Simulation summary

* ordered Ga0.5Al0.5N (#123), +0.75% uniaxial strain along [110]: PET-OMat-S (machine-learned potential) strain energy 0.386 meV/atom, axial stress under uniaxial loading (tensile positive) 1.797 GPa